DFT results

compound; case; theory; remark; result
amorphous SiO2 with 4.1 OH per nm², carrying the product of O-H* + Mo(MeCp)(CO)2(NO) → O-Mo(CO)2(NO)* + MeCpH; reaction Mo(CO)2(NO)* + H2 → MoH(CO)2(NO)* + H* (with that H on an atom that held the fragment), 1.45 nm² surface unit cell, gas-phase pressure of 10 Pa; transition-state theory on optB88-vdW//r2SCAN+rVV10; "not checked against measurements; one patch of a glass that a learned potential made; the product can fall back, so it assumes a further step that takes 1 s; the slab has a lower form; with estimated vibrations"; "log10(net TOF / s⁻¹) at 150 °C, without competing reactions -19.5; log10(net TOF / s⁻¹) at 250 °C, without competing reactions -17.8; log10(net TOF / s⁻¹) at 350 °C, without competing reactions -16.7; log10(net TOF / s⁻¹) at 450 °C, without competing reactions -15.9"
pristine (100) surface of TiN; "reaction [CH3O3S]* + MoO2Cl2 → Cl* + [CH3O3S]MoO2Cl* at a full inhibitor layer of methanesulfonic acid (bound by MeSO3H → CH3SO3* + ½ H2; 5.6 per nm²), 1.78 nm² surface unit cell, gas-phase pressure of 10 Pa"; transition-state theory on optB88-vdW//r2SCAN+rVV10; "not checked against measurements; from a constrained structure, not a true saddle; its electronic state is in doubt; the final products' energy is unknown; with estimated vibrations"; "log10(net TOF / s⁻¹) at 250 °C, without competing reactions -42.5; log10(net TOF / s⁻¹) at 400 °C, without competing reactions -33.5; log10(net TOF / s⁻¹) at 550 °C, without competing reactions -27.7"
clean W(110); "reaction Si(OH)(OtBu)3 → Si(OtBu)3* + OH* (Si(OH)(OtBu)3 = tris(tert-butoxy)(hydroxy)silane) at a full inhibitor layer of butanethiol (bound by BuSH → C4H9S* + ½ H2; 6.1 per nm²), less one molecule per cell,, 1.48 nm² surface unit cell, gas-phase pressure of 10 Pa"; transition-state theory on rev-vdW-DF2//r2SCAN+rVV10; "not checked against measurements; a surface atom is drawn up, over an unknown barrier; from a constrained structure, not a true saddle; its electronic state is in doubt; the final products' energy is unknown; the reference layer relaxed to a lower form; with estimated vibrations"; "log10(net TOF / s⁻¹) at 150 °C, without competing reactions -86.0; log10(net TOF / s⁻¹) at 250 °C, without competing reactions -70.4; log10(net TOF / s⁻¹) at 350 °C, without competing reactions -59.7"
amorphous HfO2 with 6.7 OH per nm²; "reaction C3H3N2* + H* → imidazole at a full inhibitor layer of imidazole (bound by imidazole + OH* → C3H3N2* + H2O; 3.3 per nm²), 1.19 nm² cell"; transition-state theory on ωB97M-V//r2SCAN+rVV10; "r2SCAN+rVV10 missed its lab check on layers' densities and losses; one patch of a glass that a learned potential made; other bonds change too; the loss may only thin the layer"; "log10(net TOF / s⁻¹) at 150 °C, without competing reactions -6.0; log10(net TOF / s⁻¹) at 250 °C, without competing reactions -1.4; log10(net TOF / s⁻¹) at 350 °C, without competing reactions 1.7; log10(net TOF / s⁻¹) at 450 °C, without competing reactions 3.9"